Computed values

| Compound | Symmetry | System | experiment | Theory | Remark | Result |
|---|---|---|---|---|---|---|
| KBr | Fm-3m | on the lattice of KI | unstrained KBr (Fm-3m): bulk modulus = 15.5 GPa (298 K, adiabatic) | DFT-LDA | - | incompressibility 6 GPa |
| hexagonal WAs | P63mc, no. 186 | - | - | GGA-PBE | - | formation energy per atom 0.45 eV atom⁻¹ |
| monoclinic Mn2FeO3 | P2/m, no. 10 | under biaxial strain of -1.5% in the (001) plane | - | MACE-MPA-0 (machine-learned potential) | - | strain energy per atom 4.605 meV atom⁻¹; average of the two in-plane principal stresses (tension taken as positive) -4.301 GPa |
| fluorite-type LuH2 | Fm-3m | -3% biaxial strain in the (001) plane | - | rSCAN | - | average DOS within approximately ±0.2 eV of the Fermi level 0.179 states/eV per atom; average electron speed at the Fermi level 7.730 10⁵ m/s |
| tetragonal CdZnTe2 | P-4m2, no. 115 | - | - | HSE06@PBE | - | calculated VBM–CBM gap 1.45 eV |
| Ti2VTa2C5 | R-3m | - | - | GGA-PBEsol | - | incompressibility 305 GPa |
| wurtzite BeSe | P63mc | - | - | DFT-LDA | - | mean atomic volume 16.5 Å^3/atom |
| rhombohedral Li2VTaO6 | R3, no. 146 | - | - | DFT-LDA | - | mean atomic volume 9.9 Å^3/atom |
| CuPt-ordered InGaP2 | R3m, no. 160 | under biaxial strain of -2% in the (0001) plane | - | PET-OMAD-S (machine-learned potential) | - | frequency of the lowest Γ-point optical mode (negative values denote imaginary frequencies) 53.28 1/cm |
| tetragonal KScHf2O6 | P4/mmm, no. 123 | at the lattice parameters of KScTi2O6 | - | r2SCAN meta-GGA | - | calculated VBM–CBM gap 2.30 eV |
| orthorhombic TiVO4 | Pmc21, no. 26 | - | - | MACE-MPA-0 (machine-learned potential) | without LO-TO splitting | top zone-centre optical mode 878 1/cm |
| tetragonal AlNbO4 | P-4m2, no. 115 | - | - | rSCAN | doubtful: it includes the strain energy of another functional's geometry | formation energy per atom -2.92 eV atom⁻¹ |